With r²SCAN+rVV10, we obtain for the reaction O-H* + GaMe3 → O-GaMe2* + CH4 (first ligand exchange) on hydroxylated α-Al2O3(0001), with 5.1 terminal OH and 5.1 bridging OH per nm² (1.37 nm² cell) a post-reaction bond distance R(Ga-O) of the newly formed bond of 2.03 Å.
Calculations on the reaction OH* + H2O2 → OOH* + H2O (surface group's replacement) on hydroxyl-terminated β-Ga2O3(010), 5.8 terminal OH and 5.8 bridging OH per nm² (1.37 nm² simulation cell) with r²SCAN+rVV10 yield a Ga-O internuclear distance across the new bond in the optimized product structure of 1.90 Å.